Simulation summary

Q: What does r²SCAN + dilute-defect thermodynamics give for Ni5Al3 (Cmmm) (0.2 at.% excess Al, with the a axis shorter than b) (remark: this method missed its lab check on diffusion in compounds)?
A: The effective diffusion activation energy along [100] at 300 °C, Ni vacancy mechanism, sum of formation and migration energies is 2.34 eV and the Q_eff (E_f + E_m) for diffusion via Ni interstitials, ∥ a, 300 °C is 4.52 eV.

Q: What does r²SCAN + dilute-defect thermodynamics give for NiSi (Pnma) (0.2 at.% excess Si) (remark: this method missed its lab check on diffusion in compounds; a lower path may exist)?
A: The effective diffusion activation energy along [100] at 300 °C, Ni vacancy mechanism, sum of formation and migration energies is 2.67 eV, the effective activation energy for diffusion along a via the Ni antisite-vacancy pair at 300 °C (formation + migration) is 8.38 eV and the effective activation energy for diffusion along a via the Si antisite-vacancy pair at 300 °C (formation + migration) is 2.23 eV.

Q: What does PBEsol + dilute-defect thermodynamics give for Ni2Si (Pnma) (0.2 at.% excess Ni) (remark: the same calculation in r2SCAN missed its lab check on diffusion in compounds)?
A: The effective diffusion activation energy along [100] at 300 °C, Ni vacancy mechanism, sum of formation and migration energies is 2.58 eV, the effective activation energy for diffusion along a via the Si antisite-vacancy pair at 300 °C (formation + migration) is 5.64 eV, the Q_eff (E_f + E_m) for diffusion via Ni interstitials, ∥ a, 300 °C is 3.34 eV and the Q_eff (E_f + E_m) for diffusion via Si interstitials, ∥ a, 300 °C is 5.75 eV.

Task: estimate the PBEsol + dilute-defect thermodynamics result for Al3Ni (Pnma) (0.2 atomic percent excess aluminum) (remark: the same calculation in r2SCAN missed its lab check on diffusion in compounds; a lower path may exist).
Answer: effective activation energy of Ni vacancy diffusion along the c axis at 300 °C (formation + migration) 2.62 eV, effective activation energy for diffusion along c via the Al antisite-vacancy pair at 300 °C (formation + migration) 2.95 eV and effective activation energy for diffusion along c via the Ni antisite-vacancy pair at 300 °C (formation + migration) 5.36 eV

Q: What does RPBE + dilute-defect thermodynamics give for Ni3Si (Pm-3m) (0.2 atomic percent excess silicon) (remark: the same calculation in r2SCAN missed its lab check on diffusion in compounds; uses lower magnetic states in which it wasn't relaxed)?
A: The effective diffusion activation energy at 300 °C, Ni-site vacancy mechanism, E_f + E_m is 2.04 eV, the effective diffusion activation energy at 300 °C, Si-site vacancy mechanism, E_f + E_m is 4.69 eV, the effective activation energy for diffusion via the Ni antisite-vacancy pair at 300 °C (formation + migration) is 6.39 eV, the effective activation energy for diffusion via the Si antisite-vacancy pair at 300 °C (formation + migration) is 1.90 eV, the total effective activation energy for diffusion by vacancy pairs (divacancies) at 300 °C, formation plus migration is 4.46 eV and the total effective activation energy Q for diffusion by Ni_i at 300 °C, sum of interstitial formation and migration terms is 3.50 eV.